Computed values

hcp elemental silver (space group P6_3/mmc), Al at a substitutional site, 1 out of 36 by HSE06 hybrid DFT (remark: doubtful) => substitutional energy -0.5 eV